When Ta2W3Ti2 (#166) is calculated with SCAN+rVV10, the formation enthalpy is -0.01 eV per atom. When Rb3AgH4 (#44) is calculated with LDA, the theoretical min. direct gap is 1.952 eV. We ran GGA-PBEsol on ScV2B6 (#191) (P6/mmm configuration, 42% heteroatomic pairs) and found that its formation enthalpy is -0.86 eV per atom. We ran GGA-PBEsol on Rb2AgCuTe2 (#187) and found that its formation enthalpy is -0.55 eV per atom. We ran r²SCAN on KInCl3 (#148) and found that its mean atomic volume is 31.2 Å^3/atom. We ran GGA-PBEsol on MgGa2SiN4 (#121) and found that its theoretical energy gap is 2.78 eV. We ran r2SCAN+D3(BJ) on C3ClN (P21/m) (at 4.5 GPa) and found that its mean atomic volume is 13.7 Å^3/atom. When hcp metallic rhodium (#194) is calculated with MEAM (force field), the ΔE vs. FCC is 32.99 meV per atom. When RuI3 (R-3) is calculated with MACE-MPA-0 (machine-learned potential) (remark: doubtful: it includes the strain energy of another functional's geometry), the formation enthalpy is -0.27 eV per atom. Measurements on RuI3 (phase not stated) find a formation enthalpy of -0.17 eV/atom (298 K). When SrZnC2O6 (#148) is calculated with SOGGA, the formation enthalpy is -1.88 eV per atom. We ran GGA-PBEsol on Be3CdHg3S7 (#160) (+1% strain applied along the [0001] axis) and found that its strain energy is 0.750 meV per atom and its uniaxial tensile stress (negative in compression) is 1.228 GPa. We ran HSE on Cd3S2Te (Cc) and found that its mass density is 5.143 g/cc, its average nearest-neighbor distance is 2.597 Å, its unit cell dimension a is 7.475 Å, its cell length b is 12.97 Å, its cell length c is 7.464 Å and its β angle of the conventional unit cell is 109.3 degrees.